formula & symmetry & system & method & remark & ²⁹Si isotropic hyperfine coupling constant [MHz] & axial component b of the ²⁹Si hyperfine tensor (A∥ = a + 2b) [MHz] \\
\hline
diamond cubic Si & Fd-3m & Se on Si's site next to a vacancy of Si, charge -1, spin 1/2, about Cs symmetry, nucleus: Si with 4 Si at 2.36 Å, 4.08 Å from the atom with the most spin, mean of 2 alike & DD-PBE0 on HSE06 geometries & sensitive to the k-mesh; the isotropic part lacks core polarization & -15.9 & -2.01 \\